First-principles data

Compound  System  Method  Remark  Result
gaseous Rh(OAc)2⁺  singlet, cation of: bis(acetato)rhodium  ωB97X-D3(BJ)  a ground state's spin is unsure  ZPE correction 2.845 eV
gaseous MoCl5(SH)⁻  doublet, anion of: pentachloro(sulfanyl)molybdenum  ωB97X-D3(BJ)  -  ZPE correction 0.437 eV; lowest vibrational frequency in the harmonic approximation 51 cm^-1; highest harmonic vibrational frequency 2743 cm^-1
gaseous CF3OCHF2⁻  doublet, in loosely held pieces, anion of: difluoromethyl trifluoromethyl ether  ωB97X-D3(BJ)  -  ZPE correction 0.973 eV
gaseous VCl3(SMe)⁺  singlet, cation of: trichloro(methanethiolato)vanadium  ωB97X-D3(BJ)  -  ZPE correction 1.214 eV
gaseous Sn(tBu)⁻  triplet, anion of: (tert-butyl)tin  ωB97X-D3(BJ)  -  ZPE correction 3.254 eV
gaseous CrCl4  name: chromium tetrachloride  ωB97X-D3(BJ)  -  ZPE correction 0.161 eV; lowest vibrational frequency in the harmonic approximation 122 cm^-1; highest harmonic vibrational frequency 512 cm^-1
gaseous MoOFCl⁻  doublet, anion of: chlorofluorooxomolybdenum  ωB97X-D3(BJ)  -  ZPE correction 0.152 eV
gaseous HfH2Cl2⁺  doublet, rearranged, cation of: dichlorodihydridohafnium  ωB97X-D3(BJ)  -  ZPE correction 0.466 eV; lowest vibrational frequency in the harmonic approximation 87 cm^-1; highest harmonic vibrational frequency 4086 cm^-1
gaseous GaH3(CO)  name: carbonyltrihydridogallium  ωB97X-D3(BJ)  -  ZPE correction 0.742 eV; lowest vibrational frequency in the harmonic approximation 159 cm^-1; highest harmonic vibrational frequency 2287 cm^-1
gaseous SnH3(tBu)⁻  doublet, anion of: (tert-butyl)trihydridotin  ωB97X-D3(BJ)  the ion is at best metastable  ZPE correction 3.726 eV
gaseous GeFCl3  name: trichlorofluorogermane  ωB97X-D3(BJ)  -  ZPE correction 0.188 eV; lowest vibrational frequency in the harmonic approximation 136 cm^-1; highest harmonic vibrational frequency 748 cm^-1
gaseous Co(MeCp)(CO)  name: carbonyl(methylcyclopentadienyl)cobalt  ωB97X-D3(BJ)  -  ZPE correction 3.272 eV
gaseous Si(nPr)Cl2⁻  singlet, anion of: dichloro(propyl)silicon  ωB97X-D3(BJ)  -  ZPE correction 2.633 eV
gaseous ZrCp2Me⁻  singlet, anion of: bis(cyclopentadienyl)(methyl)zirconium  ωB97X-D3(BJ)  a ground state's spin is unsure  ZPE correction 5.443 eV
gaseous Co(NH2)⁺  quartet, cation of: amidocobalt  ωB97X-D3(BJ)  -  ZPE correction 0.660 eV
gaseous AuMe(NH3)  name: ammine(methyl)gold  ωB97X-D3(BJ)  -  ZPE correction 2.036 eV
gaseous Zn(CF3)2  name: bis(trifluoromethyl)zinc  ωB97X-D3(BJ)  -  ZPE correction 0.728 eV
gaseous TiI4  name: titanium tetraiodide  ωB97X-D3(BJ)  -  ZPE correction 0.097 eV; lowest vibrational frequency in the harmonic approximation 50 cm^-1; highest harmonic vibrational frequency 363 cm^-1
gaseous Hf(NMe2)2⁻  doublet, anion of: bis(dimethylamido)hafnium  ωB97X-D3(BJ)  more diffuse functions might bind the anion more; the ion is at best metastable  ZPE correction 4.392 eV
gaseous SiF3(OMe)⁺  doublet, cation of: trifluoro(methoxy)silane  ωB97X-D3(BJ)  -  ZPE correction 1.322 eV
gaseous LaCl3(AsH3)  name: (arsine)trichlorolanthanum  ωB97X-D3(BJ)  -  ZPE correction 0.748 eV; highest harmonic vibrational frequency 2353 cm^-1
gaseous GeMeF2⁺  singlet, cation of: difluoro(methyl)germanium  ωB97X-D3(BJ)  -  ZPE correction 1.131 eV; lowest vibrational frequency in the harmonic approximation 63 cm^-1; highest harmonic vibrational frequency 3197 cm^-1
gaseous SeBr(NH2)⁻  doublet, in loosely held pieces, anion of: amidobromoselenium  ωB97X-D3(BJ)  -  ZPE correction 0.693 eV; lowest vibrational frequency in the harmonic approximation 55 cm^-1; highest harmonic vibrational frequency 3675 cm^-1
gaseous GeMe(CF3)⁻  doublet, anion of: methyl(trifluoromethyl)germanium  ωB97X-D3(BJ)  -  ZPE correction 1.316 eV